amorphous InGaZnO4, O atom (bonded to 1 In, 1 Ga and 2 Zn; 3.10 Å from the defect) at interstitial H (charge +1; as a hydroxyl; nearest metals Zn at 2.3 Å, Zn at 2.3 Å, Zn at 2.6 Å, Zn at 2.6 Å and In at 2.8 Å) | HSE06 on r²SCAN geometries (remark: such values missed their lab check; a learned potential made the glass) | ¹⁷O NMR quadrupolar coupling parameter C_Q 4.00 MHz
amorphous In-Ga-Zn-O (In:Ga:Zn = 1:3:2), O atom (bonded to 1 In and 2 Ga; 2.89 Å from the defect) at an O vacancy holding one H (charge -1; as H on metal; the missing O was bonded to 3 Ga; nearest metals Ga at 1.4 Å, In at 2.1 Å, Zn at 2.4 Å, Ga at 3.3 Å and Ga at 3.4 Å) | LAK on r²SCAN geometries (remark: such values missed their lab check; a learned potential made the glass; metals trap two of the electrons, and in HSE06 such forms are almost never as stable as charge +1) | ¹⁷O NMR quadrupolar coupling parameter C_Q -5.17 MHz